Formula; Space group; System; Theory; Result
TiV2Mo; Fm-3m; -; r2SCAN meta-GGA; "density of states N(E) averaged over approximately E_F ± 0.2 eV 1.725 states/eV per atom; mean magnitude of the group velocity on the Fermi surface 3.644 10⁵ m/s"
CGaTa2 MAX phase; P6_3/mmc, no. 194; +1.5% uniaxial strain along [1-100]; GGA-PBEsol; "density of states N(E) averaged over approximately E_F ± 0.2 eV 0.388 states/eV per atom; E(ε) − E(0) 2.491 meV per atom; tension-positive uniaxial stress 3.808 GPa"
Ni6AlS2; I4mm; -; MS1; density of states N(E) averaged over approximately E_F ± 0.2 eV 0.551 states/eV per atom
Ti-Zn-Sn compound Ti5ZnSn2; I4/mmm, no. 139; on the lattice of Ti5ZnGa2; DFT-LDA; density of states N(E) averaged over approximately E_F ± 0.2 eV 0.917 states/eV per atom
Ru-Cu-Ni-Al compound Ru2CuNiAl4; P4mm, no. 99; -; r2SCAN meta-GGA; "density of states N(E) averaged over approximately E_F ± 0.2 eV 0.482 states/eV per atom; shear modulus (VRH average) 76.24 GPa; Hill-averaged Young's modulus 200.5 GPa; elastic stiffness constant C11 265.9 GPa; elastic stiffness constant C12 107.6 GPa; elastic stiffness constant C13 166.3 GPa"
hexagonal OZr; -; at 15 GPa; r2SCAN meta-GGA; density of states N(E) averaged over approximately E_F ± 0.2 eV 0.024 states/eV per atom
C2SeSnTi4; P-6m2, no. 187; at 20 GPa; SCAN; density of states N(E) averaged over approximately E_F ± 0.2 eV 0.371 states/eV per atom
Cr-Pb compound Cr5Pb; Cmmm, no. 65; -; SCAN; density of states N(E) averaged over approximately E_F ± 0.2 eV 0.591 states/eV per atom
Hf2CoSi2; C2/m; +1.5% biaxial strain in the (001) plane; DFT-LDA; density of states N(E) averaged over approximately E_F ± 0.2 eV 0.670 states/eV per atom
GeSbTe3; R3m; +3% biaxial strain in the (0001) plane; vdW-DF2; density of states N(E) averaged over approximately E_F ± 0.2 eV 0.702 states/eV per atom
Rh4Co2In2BC; I4/mmm; -; GGA-PBEsol; "density of states N(E) averaged over approximately E_F ± 0.2 eV 0.591 states/eV per atom; near-E_F spin polarization -37.79 %; shear modulus (VRH average) 97.72 GPa; Hill-averaged Young's modulus 256.0 GPa; elastic stiffness constant C11 343.3 GPa; elastic stiffness constant C12 207.7 GPa"
iron cobalt germanide Fe2Co3Ge; C2/m, no. 12; -; r2SCAN meta-GGA; "density of states N(E) averaged over approximately E_F ± 0.2 eV 0.541 states/eV per atom; near-E_F spin polarization -42.91 %; maximum local spin moment 2.801 μ_B"